Computed values

Calculations on AsBiLa6O12 (R-3, rhombohedral) with DFT (r2SCAN) (remark: doubtful: the cell and its end members may not have kept one structure) yield an energy of mixing from La3BiO6 and La3AsO6 in the R-3 structure of -18.67 meV/atom.